Calculated properties

LiGaS2 (I-42d) by r2SCAN → hole mass (harmonic mean over directions) 0.624 m_e
orthorhombic ordered Ac2NOBr0.5Cl0.5 (C222) by HLE17 (remark: doubtful) → hole mass (harmonic mean over directions) 2.000 m_e
orthorhombic ScY2N3 (Immm) by mTASK → hole mass (harmonic mean over directions) 0.377 m_e
tetragonal Ca4AsS2Cl (I4/mmm) by mTASK → hole mass (harmonic mean over directions) 0.665 m_e
NaGeAs (P63mc) by PBEsol (remark: doubtful: the gap is so narrow that the bands may be inverted) → hole mass (harmonic mean over directions) 0.357 m_e
orthorhombic ordered Mg0.75Hg0.25S0.25Se0.75 (Amm2) by SG4 → hole mass (harmonic mean over directions) 0.374 m_e, shear modulus (Hill average) 14.59 GPa, Young's modulus (Hill average) 39.95 GPa, highest zone-centre vibration of the computed cell 329.4 cm⁻¹, Poisson's ratio (Hill average) 0.369, longitudinal speed of sound in a polycrystal 4.008 km/s
rhombohedral Ag2TiCl6 (R-3) by r2SCAN+SOC → hole mass (harmonic mean over directions) 3.966 m_e
orthorhombic ordered ZnS0.25Se0.5Te0.25 (Pmm2) by r2SCAN+D3(BJ)-ATM (remark: doubtful) → hole mass (harmonic mean over directions) 0.448 m_e
triclinic HfS2Cl2 (P-1) by r2SCAN+D3(BJ) → hole mass (harmonic mean over directions) 2.353 m_e, highest zone-centre vibration of the computed cell 553.7 cm⁻¹
BaTiNb2O8 (P-3m1) by MS0 (remark: doubtful) → hole mass (harmonic mean over directions) 3.614 m_e
tetragonal BaRaSe2 (P4/mmm), (1,1) superlattice by LAK → hole mass (harmonic mean over directions) 0.566 m_e
trigonal ordered Cd0.125Mg0.875S0.625Se0.375 (P3m1) by r2SCAN → hole mass (harmonic mean over directions) 0.792 m_e
triclinic MgSb4O8 (P-1) by OFR2 → hole mass (harmonic mean over directions) 1.520 m_e
rhombohedral ordered Mg0.2Cd0.2Hg0.6S (R3m) by TASK → hole mass (harmonic mean over directions) 0.338 m_e
Y2Sc2GaN5 (Immm) by PBEsol → hole mass (harmonic mean over directions) 0.394 m_e
monoclinic Na5LiO6 (Cm) by LDA (remark: doubtful) → hole mass (harmonic mean over directions) 4.096 m_e
triclinic ordered YAl0.5In0.5Cl4 (P-1) by r2SCAN+rVV10 → hole mass (harmonic mean over directions) 1.499 m_e
monoclinic SbScS2Te (Cm) by r2SCAN+D3(BJ) → hole mass (harmonic mean over directions) 0.401 m_e, highest zone-centre vibration of the computed cell 323.1 cm⁻¹
monoclinic ordered AlP0.4Sb0.2As0.4 (C2) by r2SCAN+D4 → hole mass (harmonic mean over directions) 0.357 m_e
monoclinic ordered InSe0.5S0.5 (P2/m) by r2SCAN → hole mass (harmonic mean over directions) 0.524 m_e
tetragonal Cs4InF5 (I4) by r2SCAN → hole mass (harmonic mean over directions) 2.676 m_e
orthorhombic Ag3VS2Te2 (Cmm2) by mBEEF → hole mass (harmonic mean over directions) 0.547 m_e
cubic HfRhP (F-43m) by LDA → hole mass (harmonic mean over directions) 0.331 m_e, shear modulus (Hill average) 62.75 GPa, Young's modulus (Hill average) 169.8 GPa, elastic constant C11 249.6 GPa, elastic constant C12 163.1 GPa
tetragonal strontium thioaluminate (I422) by TASK → hole mass (harmonic mean over directions) 1.456 m_e